Computed values

| crystal | symmetry | case | theory | remark | result |
|---|---|---|---|---|---|
| FeCo2Pt intermetallic | P4mm, tetragonal | (110) face, 3.7 Å thick | HSE06 | doubtful: the cells may be in different spin or electronic states, so their differences needn't come from the stated change | mean density of states in a window of roughly ±0.2 eV centred on EF 0.322 states/eV per atom; spin polarisation in the vicinity of the Fermi level -23.27 %; largest local spin magnetic moment μ_spin 3.527 Bohr magnetons |
| RhCo4 | I4/mmm | (001) surface, 8.7 Å film | BEEF-vdW | - | mean density of states in a window of roughly ±0.2 eV centred on EF 1.133 states/eV per atom; spin polarisation in the vicinity of the Fermi level -53.83 %; largest local spin magnetic moment μ_spin 1.859 Bohr magnetons |
| Nb4W3Mo4 intermetallic | - | (110) slab, with a thickness of about 9 Å, orientation given in the ordered crystal's own axes | r2SCAN | - | mean density of states in a window of roughly ±0.2 eV centred on EF 0.707 states/eV per atom |
| Zr2Ni2Sn | P42/mnm | (100) surface, 3.5 Å film | PBEsol | - | mean density of states in a window of roughly ±0.2 eV centred on EF 1.215 states/eV per atom |
| Ca2Pd2Ga | C2/c | (010) surface, 11.3 Å film | r²SCAN+D3(BJ) | - | mean density of states in a window of roughly ±0.2 eV centred on EF 0.462 states/eV per atom |
| TaMo5 intermetallic | P-3m1, trigonal | (10-10) face, 7.7 Å thick | HSEsol+SOC | - | mean density of states in a window of roughly ±0.2 eV centred on EF 0.623 states/eV per atom |
| TaH2 (tantalum hydride) | Fm-3m, cubic | (111) face, 10.4 Å thick | r2SCAN | - | mean density of states in a window of roughly ±0.2 eV centred on EF 0.438 states/eV per atom |
| L21 UNi2In | - | - | HSE06 | - | mean density of states in a window of roughly ±0.2 eV centred on EF 0.963 states/eV per atom; average electron speed at the Fermi level 2.342 10⁵ m/s |
| Mg4Pt5Al intermetallic | P4/mmm, tetragonal | (110) face, 8.3 Å thick | r2SCAN | - | mean density of states in a window of roughly ±0.2 eV centred on EF 0.355 states/eV per atom |
| Ca2W2N5 | C2/m | (001) surface, 5.7 Å film | r2SCAN | - | mean density of states in a window of roughly ±0.2 eV centred on EF 0.301 states/eV per atom |
| Co2NiTe6 (cobalt nickel telluride) | P-31m, trigonal | - | HSE06 | doubtful: the k-mesh, or the interpolation on it, may be too coarse | mean density of states in a window of roughly ±0.2 eV centred on EF 0.312 states/eV per atom |
| NiAu2 intermetallic | C2/m, monoclinic | (001) face, 20.1 Å thick | r2SCAN | - | mean density of states in a window of roughly ±0.2 eV centred on EF 0.589 states/eV per atom; spin polarisation in the vicinity of the Fermi level -48.58 %; largest local spin magnetic moment μ_spin 0.655 Bohr magnetons |
| V7Rh intermetallic | I4/mmm, tetragonal | (100) face, 6.3 Å thick | PBEsol | - | mean density of states in a window of roughly ±0.2 eV centred on EF 1.330 states/eV per atom |
| MgSc5Pt4 intermetallic | P4/mmm, tetragonal | (101) face, 9.8 Å thick | HSE12s | - | mean density of states in a window of roughly ±0.2 eV centred on EF 0.580 states/eV per atom |
| (11-20) La3GeS2 surface | P-3m1, trigonal | 10.6 Å thick | r2SCAN | - | mean density of states in a window of roughly ±0.2 eV centred on EF 0.364 states/eV per atom |
| ScAu2Zn intermetallic | Fm-3m, cubic | (110) face, 4.6 Å thick | HSE06 | - | mean density of states in a window of roughly ±0.2 eV centred on EF 0.462 states/eV per atom |
| (11-20) Y3Sb2Te surface | P-3m1, trigonal | 8.6 Å thick | r2SCAN | - | mean density of states in a window of roughly ±0.2 eV centred on EF 0.514 states/eV per atom |
| RhAg8 | I4/mmm | - | r2SCAN | - | mean density of states in a window of roughly ±0.2 eV centred on EF 0.360 states/eV per atom |
| V2RhGa intermetallic | I4/mmm, tetragonal | (100) face, 10.3 Å thick | HSEsol | - | mean density of states in a window of roughly ±0.2 eV centred on EF 0.503 states/eV per atom |
| Mg4NiAu2 intermetallic | R-3m, rhombohedral | (10-10) face, 5.2 Å thick | PBEsol | - | mean density of states in a window of roughly ±0.2 eV centred on EF 0.477 states/eV per atom |
| RuIr3 | Pm-3m | (111) surface, 4.4 Å film | TM | doubtful | mean density of states in a window of roughly ±0.2 eV centred on EF 1.635 states/eV per atom |
| (100) paramontroseite VO2 surface | Pnma, orthorhombic | 13.9 Å thick | r2SCAN | - | mean density of states in a window of roughly ±0.2 eV centred on EF 0.268 states/eV per atom; spin polarisation in the vicinity of the Fermi level 100 %; largest local spin magnetic moment μ_spin 1.012 Bohr magnetons |
| VIrGa intermetallic | P-62m, hexagonal | (10-10) face, 18.6 Å thick | PBEsol | - | mean density of states in a window of roughly ±0.2 eV centred on EF 0.742 states/eV per atom |
| Ca4Pt3 | R-3m | - | HSE06 | - | mean density of states in a window of roughly ±0.2 eV centred on EF 0.330 states/eV per atom |